Simulation summary

crystal & system & functional & remark & result \\
\hline
bare β-Si3N4(0001) & Mg atom (in C5H5Mg; bonded to 2 C, and to 3 N and Si of the surface) of reacted MgCp2 (split into C5H5Mg (on N and Si) and C5H5 (on Si)), coverage 0.67 per nm² & r2SCAN ΔSCF on r2SCAN+rVV10 geometries & not checked against measurements; the surface is metastable, as it has a lower form; other products may be lower & core-level Mg 2p3/2 binding-energy shift (relative to Mg bonded to 10 C in gaseous MgCp2) -0.47 eV; initial-state part of the Mg 2p3/2 shift (relative to Mg bonded to 10 C in gaseous MgCp2) 0.85 eV; final-state (screening) part of the Mg 2p3/2 shift (relative to Mg bonded to 10 C in gaseous MgCp2) -1.32 eV \\
Ge(100)-(2×1), with one OH and one H on each dimer, and every OH on the same side of the row & Mg atom (in C5H5Mg; bonded to 5 C, and to 2 O of the surface) of the adsorbed product of the step O-H* + MgCp2 → O-Mg(C5H5)* + CpH, coverage 0.78 per nm² & r2SCAN ΔSCF on r2SCAN+rVV10 geometries & not checked against measurements; the product may have lower forms & core-level Mg 2p3/2 binding-energy shift (relative to Mg bonded to 10 C in gaseous MgCp2) -1.57 eV; initial-state part of the Mg 2p3/2 shift (relative to Mg bonded to 10 C in gaseous MgCp2) -0.44 eV; final-state (screening) part of the Mg 2p3/2 shift (relative to Mg bonded to 10 C in gaseous MgCp2) -1.13 eV \\
bare MgO(100) & surface Mg atom (bonded to 5 O, and to F of the adsorbate; 0.1 Å above the adsorbate-free surface's top heavy atom; one of 2 alike) beside intact adsorbed ClF3, coverage 0.71 per nm² & HSE06 ΔSCF on r2SCAN+rVV10 geometries & its lab check passed, but had no case like this; at best metastable, as a reacted form is lower & core-level Mg 2p3/2 binding-energy shift (relative to the substrate's own line) 0.74 eV \\